DFT results

compound	method	remark	work of separation (W$_{sep}$) [J m-2]
[1$\bar{2}$10]-tilt (20$\bar{2}$5) symmetric grain boundary in hexagonal close-packed titanium	RPBE	not checked against measurements; may depend on the cell's size	3.13